| formula | theory | remark | result |
|---|---|---|---|
| P6₃/mmc neodymium(0001)/I4̄2m copper zinc germanium sulfide (110) Schottky contact | r²SCAN+rVV10 with HSE06 band edges | this method failed a lab check: a barrier's change between two metals on one substrate; 4f levels left out | n-type barrier height 0.64 eV; p-type barrier height 1.02 eV |
| interface of KTa₀.₇₅Nb₀.₂₅O₃ with La₀.₅Bi₀.₅ScO₃ on a (001) La₀.₅Bi₀.₅ScO₃ substrate | a dielectric-dependent hybrid + SOC | this method failed a lab check: barrier for electrons | conduction band offset of La₀.₅Bi₀.₅ScO₃ with respect to KTa₀.₇₅Nb₀.₂₅O₃ 1.190 eV |